sodium calcium nitride (NaCaN) [Pnma] by HSE06 → computed band gap 1.91 eV